Rb2CaThS4 (No. 10) by DD-r2SCANH+SOC → calculated minimum vertical band gap 4.196 eV
TaW2C2 (No. 12) by mBEEF → calculated band gap 0.00 eV
Pd5AuCu2 (No. 139) by r²SCAN → DOS within ~0.2 eV of EF 0.815 states/eV per atom
K2ScSbTe4 (No. 10) by HLE17 → reciprocal of the direction-averaged inverse hole effective mass 0.707 mₑ